First-principles data

Task: estimate the r2SCAN+D3(BJ) result for Si2H6Zn (P21/c).
Answer: mean distance from the Si site to its 3 nearest neighbours 1.495 Å